First-principles data

tetragonal ScBi2O4F (P4/mmm) / r2SCAN shifted to the HSE06 gap / zero-frequency electronic refractive index 2.20 / optical dielectric constant 4.86 / n at 589 nm 2.29 / birefringence Δn at long wavelengths 0.038 / birefringence Δn at 589 nm 0.086 / threshold energy for direct absorption of 1 per micrometer 2.75 eV